Calculated properties

clean Si(001)-(2×1), reaction Si2H6(g) → Si2H5* + H* (dissociative adsorption; Si2H5 goes to the Ge atom and H to the Si atom) at the two atoms of one dimer (bare Si and bare Ge), periodic surface cell, 2.36 nm² by transition-state theory on HSE06-D3(BJ)//r2SCAN+rVV10 (remark: r2SCAN+rVV10 missed its lab check on barriers) => log k (base 10, s⁻¹) referenced to the adsorbed state, T = 800 °C 9.9, log k (base 10, s⁻¹) referenced to the adsorbed state, T = 1000 °C 10.2
TS3 for Si–N cleavage in Si(NH2)2F-NHSiH3 (Si3N4 cluster model) by H2F3⁻ in water, 3 further explicit waters, etchant at 1 mol/L, associative path; at this point: Si-O forms by ωB97M-V/SMD//B3LYP-D4 => Wiberg bond index of the Si–N bond to the leaving group 0.78, net atomic charge of the silicon centre from intrinsic atomic orbitals 1.86 e, partial charge on the leaving nitrogen from intrinsic atomic orbital analysis -1.17 e, Wiberg bond order of the Si–O bond being formed 0.11